Task: estimate the PBE result for a (110)-oriented surface of FeCo<sub>4</sub> (space group I4/mmm) (t<sub>film</sub> = 5.3 Å).
Answer: mean distance to the closest neighbouring atom 2.453 angstrom, film thickness (nucleus to nucleus) 3.536 angstrom and shortest nearest-neighbor distance 2.435 angstrom

Task: estimate the PBE result for a (11-20)-oriented surface of L11 PtCu (t<sub>film</sub> = 9.5 Å).
Answer: work function Φ 4.80 eV

Task: estimate the PBE result for a neutral V<sub>Cd</sub> center in CdZnSeTe (space group P3m1) (36-atom cell, chemical potentials of the pure elements) (remark: doubtful).
Answer: E<sub>f</sub> 2.76 eV

Task: estimate the PBE result for a neutral V<sub>Ta</sub> center in TaSnS<sub>2</sub> (space group P6<sub>3</sub>/mmc) (32-atom cell, chemical potentials of the pure elements) (remark: doubtful: it includes the strain energy of another functional's geometry).
Answer: E<sub>f</sub> 4.76 eV

Task: estimate the LDA result for TaNbAsP (space group Imm2).
Answer: ΔE<sub>f</sub> -0.88 eV atom⁻¹

Task: estimate the optB88-vdW result for a sheet of TiSnSe4 (space group Pmn21) (2 layers).
Answer: work function Φ 5.96 eV

Task: estimate the SevenNet-0 (machine-learned potential) result for Th<sub>8</sub>Cd<sub>3</sub>Cu (space group P422).
Answer: volume per atom 29.1 Å3/atom

Q: What does WC give for a (010)-oriented surface of Ca<sub>2</sub>In (space group Pnma) (t<sub>film</sub> = 5.3 Å) (remark: doubtful: it includes the strain energy of another functional's geometry)?
A: The surface energy σ is 0.72 J m⁻².

Task: estimate the PET-OMat-S+D3(BJ) (machine-learned potential) result for In<sub>2</sub>GaSe<sub>3</sub> (space group Cm).
Answer: isotropic shear modulus μ (Hill approximation) 16.00 GPa, Young's modulus E in the Hill approximation 40.51 GPa and polycrystalline Poisson's ratio ν (Hill average) 0.266

Q: What does PET-MAD-S 1.6 (machine-learned potential) give for TlAuP<sub>2</sub> (space group R3m)?
A: The ΔE<sub>f</sub> is 0.27 eV atom⁻¹.

Q: What does r²SCAN+rVV10 give for an isolated sheet of SnGeSe<sub>2</sub> (remark: doubtful)?
A: The electron affinity (EA) is 3.69 eV.

Task: estimate the LDA result for Cs<sub>4</sub>BaNa<sub>7</sub> (space group P-3m1).
Answer: density of states N(E) averaged over approximately E<sub>F</sub> ± 0.4 eV 0.746 states/eV per atom and energy of mixing ΔE<sub>mix</sub> (reference states: CsBa<sub>2</sub> and CsNa<sub>2</sub>, both in space group P63/mmc) 18.19 meV atom⁻¹